First-principles data

Crystal; Space group; Functional; Result
Co₂Pt₂SiGe; P4mm; HSE06 hybrid DFT; "density of states within about 0.4 eV of the Fermi level 0.185 states/eV per atom; spin polarisation near the Fermi level -37.22 %; largest spin moment on one atom 1.413 μB"
Au₄TaZr₁₅C₈As₄; P3m1; LAK; density of states within about 0.4 eV of the Fermi level 0.478 states/eV per atom